DFT results

Calculations on CsHgInBr$_6$ [P312, no. 149] with PET-MAD-S 1.6 (machine-learned potential) yield a volume per atom of 39.9 A^3/atom.

With PBEsol, we obtain for SrLa$_2$TiO$_6$ [R-3, no. 148] a volume per atom of 14.4 A^3/atom.